An In atom (bonded to 5 O; 3.06 Å from the defect) at an O vacancy holding two H (charge +2; as one H on metal and a hydroxyl; the missing O was bonded to 3 In; nearest metals In at 2.0 Å, In at 2.1 Å, In at 2.3 Å, Zn at 3.1 Å and In at 3.2 Å) in InGaZnO4 with an amorphous structure was studied in HSE06 on r2SCAN geometries (remark: such values missed their lab check, which had only other elements; a learned potential made the glass), where its quadrupole coupling C_Q of ¹¹⁵In equals 308 MHz.